{"compound": "Ni5Cu3In4", "space_group": "P3m1", "system": "Pd_Cu center (next to 5 In and 9 Ni), 1 in every 9 substituted", "method": "PBEsol", "average DOS within approximately ±0.4 eV of the Fermi level [states/eV per atom]": 0.571}
{"compound": "Fr2PdH6", "space_group": "Fm-3m", "system": "(110) surface, 6.4 Å film", "method": "r2SCAN", "ionization energy [eV]": 5.1}
{"compound": "Sc5BiSb3Te", "space_group": "Cm", "method": "MACE-MPA-0 (machine-learned potential)", "V/N [A^3/atom]": 26}
{"compound": "Ti2NbMn3", "space_group": "P4/mmm", "system": "Ta substituting for Ti, 1 in 8", "method": "PBEsol", "average DOS within approximately ±0.4 eV of the Fermi level [states/eV per atom]": 0.887, "spin polarization P close to the Fermi level [%]": -13.83, "total spin moment ms of the cell [μ_B]": 2.256, "max. atomic spin moment ms [μ_B]": 0.416}
{"compound": "LaNiO6I", "space_group": "P312", "method": "PBEsol", "remark": "doubtful", "hole effective mass (harmonic mean over directions) [m_e]": 4.468}
{"compound": "L12 TaCo3", "system": "Be_Co center, 1 in every 24 substituted", "method": "r2SCAN", "ΔE_sub [eV]": 0.0}
{"compound": "Cd6SSe5", "space_group": "Cmmm", "system": "H_i^{×} center, supercell of 24 atoms", "method": "PBEsol", "average DOS within approximately ±0.4 eV of the Fermi level [states/eV per atom]": 0.072}
{"compound": "Sr2Ni4Ga3Sn", "space_group": "C222", "method": "HSE06", "average DOS within approximately ±0.4 eV of the Fermi level [states/eV per atom]": 0.417}
{"compound": "Hg2Zn3Se5", "space_group": "Cm", "system": "Se_Hg^{×} center (site 2 of 2), 30-atom host supercell, chemical potentials taken from the elemental phases", "method": "r2SCAN+rVV10", "ΔEf [eV]": 1.4}
{"compound": "Mo2C", "space_group": "P-31m", "system": "Si substituting for C (site 1 of 2), 1 in 9", "method": "PBEsol", "ΔE_sub [eV]": 2.8}
{"compound": "Pt8Ag", "space_group": "I4/mmm", "system": "B_i^{×} center, supercell of 27 atoms", "method": "HSE03", "average DOS within approximately ±0.4 eV of the Fermi level [states/eV per atom]": 0.849}
{"compound": "HfSc5Ru4Ni2", "space_group": "I4/mmm", "method": "PBEsol", "average DOS within approximately ±0.4 eV of the Fermi level [states/eV per atom]": 0.426, "Hill shear modulus [GPa]": 70.77, "polycrystalline Young's modulus (Hill) [GPa]": 183.8, "highest Γ-point phonon frequency of the simulation cell [1/cm]": 305.6, "enthalpy of mixing ΔH_mix from the P4/mmm end members Sc3Ru2Ni and Hf3Ru2Ni [meV/atom]": -36.74, "ν (Hill average)": 0.298}
{"compound": "Pt2Cu", "system": "(0001) film, around 13 Å in thickness", "method": "LDA", "theoretical band gap [eV]": 0.0}
{"compound": "Mo2V2Se7Te", "space_group": "Cm", "system": "v_Se^{×} center (site 6 of 7), supercell of 24 atoms", "method": "PBEsol+DMFT", "long-time d-shell moment in the paramagnet (maximum over sites) [μ_B]": 0.452, "max. d-shell μ_inst [μ_B]": 1.950}
{"compound": "Ni6Ag2SnPb11", "space_group": "Pm", "method": "HISS", "theoretical band gap [eV]": 0.0}
{"compound": "RuCoAg2", "space_group": "P-3m1", "method": "LDA", "remark": "doubtful: it includes the strain energy of another functional's geometry", "heat of formation [eV per atom]": 0.5}
{"compound": "Pb5SSe2Te2", "space_group": "I4mm", "system": "(100) surface, 9.3 Å slab", "method": "HSE06", "theoretical band gap [eV]": 1.2}
{"compound": "Co2PtNi3Al6", "space_group": "P2/m", "system": "(100) surface, 6.1 Å slab", "method": "HSE06", "work function [eV]": 4.8}
{"compound": "rock-salt CaO", "space_group": "Fm-3m", "system": "Ge substituting for O, 1 in 27", "method": "r2SCAN+D3(BJ)-ATM", "total spin moment ms of the cell [μ_B]": 2, "max. atomic spin moment ms [μ_B]": 0.846}
{"compound": "orthorhombic perovskite barium titanium oxide", "system": "Ir_Ti center, doped with 12.5% iridium", "method": "PBEsol", "total spin moment ms of the cell [μ_B]": 1, "max. atomic spin moment ms [μ_B]": 0.450}
{"compound": "VSe2H", "space_group": "R3m", "system": "sheet, 1 layer thick", "method": "HSE06+D3(BJ)", "theoretical smallest valence-to-conduction band gap at the same k-point [eV]": 2.612}
{"compound": "Y4PtAl3", "space_group": "Pmm2", "system": "Al_Pt^{×} center, 32-atom host supercell, chemical potentials taken from the elemental phases", "method": "HSE06", "remark": "doubtful: it includes the strain energy of another functional's geometry", "ΔEf [eV]": 1.9}
{"compound": "Fe6Co5Ni", "space_group": "P-3m1", "method": "PBEsol", "total magnetic moment per atom [μB per atom]": 2.1}
{"compound": "La4MoSeS2Te8", "space_group": "Cm", "method": "rev-vdW-DF2", "average nearest-neighbor distance around Se (CN = 5) [Å]": 3.092, "average nearest-neighbor distance around Mo (CN = 5) [Å]": 2.827}
{"compound": "Pd5AgZn4", "space_group": "P4/mmm", "method": "HSE06", "theoretical band gap [eV]": 0.0}
{"compound": "Ag2GeSSe2", "space_group": "Cmc2_1", "system": "(010) surface, 3.6 Å slab", "method": "PBEsol", "ionization energy [eV]": 5.2}
{"compound": "NbNi2Al", "space_group": "P6_3/mmc", "system": "Cd_Al center, 1 in every 8 substituted", "method": "r2SCAN+SOC", "remark": "doubtful: the average over energy may be far from the value at the Fermi level itself, and can even change the other way", "average DOS within approximately ±0.4 eV of the Fermi level [states/eV per atom]": 0.537}
{"compound": "LiCaAlN2", "space_group": "P2_1/c", "system": "In_Ca center, 1 in every 8 substituted", "method": "optPBE-vdW", "theoretical maximum gap around the Fermi energy [eV]": 1.560, "theoretical HOMO-LUMO gap [eV]": 0.000}
{"compound": "K2CuIrH6", "space_group": "P-3m1", "method": "PBEsol", "average high-frequency dielectric constant": 3.919, "n_avg (long-wavelength limit, mean over directions)": 1.980}
{"compound": "MoSi2-type Au2Al", "space_group": "I4/mmm", "system": "(100) surface, 6.7 Å film", "method": "HISS", "remark": "doubtful: it includes the strain energy of another functional's geometry", "surface energy [J/m²]": 1.3}
{"compound": "Sn3Se4", "space_group": "R-3m", "system": "V_Sn^{×} center (site 1 of 2), supercell of 28 atoms", "method": "r2SCAN", "average DOS within approximately ±0.4 eV of the Fermi level [states/eV per atom]": 0.393}
{"compound": "ScCu2O4", "space_group": "C2/c", "system": "Lu substituting for Sc, 1 in 4", "method": "HISS", "remark": "doubtful: the cell isn't fully relaxed", "total spin moment ms of the cell [μ_B]": 4, "max. atomic spin moment ms [μ_B]": 0.739}